compound & symmetry & functional & result \\
\hline
intermetallic SrZnGaAl2 & I4mm, no. 107 & DFT-r2SCAN & unsigned quadrupole coupling constant (QCC) of Zn 5.89 MHz; highest Zn NQR frequency 1.77 MHz; electric field gradient V_zz at Ga -2.59 ×10²¹ V/m²; η of the EFG at Ga 0.00; unsigned quadrupole coupling constant (QCC) of Ga 10.7 MHz; highest Ga NQR frequency 5.35 MHz \\
intermetallic Hf2MnFe & P4/mmm, no. 123 & DFT-r2SCAN & Hf magnetic moment -0.48 μB; Mn magnetic moment 3.15 μB; Fe magnetic moment 2.08 μB \\
intermetallic CuAu4Al2 & R-3m, no. 166 & DFT-r2SCAN & cell volume per atom 16.4 Å³ per atom \\
CdGa2Te2Se2 & C2, no. 5 & r2SCAN+rVV10 & ⟨V_Bader⟩(Cd) 22.9 Å^3; ⟨V_Bader⟩(Ga) 16.4 Å^3; ⟨V_Bader⟩(Te) 39.6 Å^3; ⟨V_Bader⟩(Se) 33.3 Å^3 \\
intermetallic Ag5Zn2Al4 & C2/m, no. 12 & DFT-r2SCAN & elastic constant C44 23.8 GPa; elastic constant C55 48.9 GPa; elastic constant C66 31.9 GPa; elastic constant C15 -3.7 GPa; elastic constant C25 0.1 GPa; elastic constant C35 -2.9 GPa \\
Hg5O4Br2 & Ibam & r2SCAN+SOC & r2SCAN band gap with spin-orbit coupling 0.36 eV \\
intermetallic La3Ni4Zn2 & C2/m, no. 12 & DFT-r2SCAN & Drude plasma energy ħΩ_p 2.71 eV; √⟨v_F²⟩ 3.01 ×10⁵ m/s; bulk resistivity × electron mean free path 21.8 ×10⁻¹⁶ Ω m²; minimum unscreened plasma frequency 2.30 eV; highest plasma frequency ω_p in any direction 3.18 eV; ρ_0λ along the best axis 16.9 ×10⁻¹⁶ Ω m² \\
Ag2Ga2GeO6 & C2/m, no. 12 & DFT-r2SCAN & ⟨V_Bader⟩(Ag) 21.9 Å^3; ⟨V_Bader⟩(Ga) 7.1 Å^3; ⟨V_Bader⟩(Ge) 6.2 Å^3; ⟨V_Bader⟩(O) 12.5 Å^3 \\